{"compound": "PdO2F", "space_group": "C2221", "system": "+3% biaxial strain in the (010) plane", "method": "PBEsol+DMFT", "largest lasting moment of a d shell in the paramagnet [μB]": 0.746, "largest instantaneous moment of a d shell [μB]": 1.284}
{"compound": "TiCo₆Al₆", "space_group": "#71", "system": "+1% biaxial strain in the (001) plane", "method": "PBEsol", "longest distance from Ti to its first shell of neighbours [Å]": 3.139, "strain normal to the (001) plane [%]": -0.778}
{"compound": "ordered In₀.₅Ga₀.₅Te", "space_group": "#23", "system": "at 1 GPa", "method": "r²SCAN+rVV10", "volume [Å³/atom]": 28.9}
{"compound": "Al₇AsSb₆", "space_group": "#119", "method": "PBEsol", "formation energy [eV/atom]": -0.15}
{"compound": "Zn₂Bi₂O₇", "space_group": "#12", "system": "on the lattice of Zn2V2O7", "method": "PBEsol", "density of states within about 0.4 eV of the Fermi level [states/eV per atom]": 0.306}
{"compound": "Al₃As₂Se", "space_group": "#164", "method": "r2SCAN", "formation energy [eV/atom]": -0.42}
{"compound": "CaMn₂P₂", "space_group": "#139", "method": "LDA", "magnetic moment [μB/atom]": 0.36}
{"compound": "VZrPt2S8", "space_group": "P3m1", "system": "at 1.5 GPa", "method": "HSE06+D3(BJ)", "magnetic moment [μB/atom]": 0.09}